Compound	Space group	Functional	Mean distance d_avg of the 4 nearest atoms from the Cu site [angstrom]
monoclinic Cu3GeO4	Cm	rVV10	2.056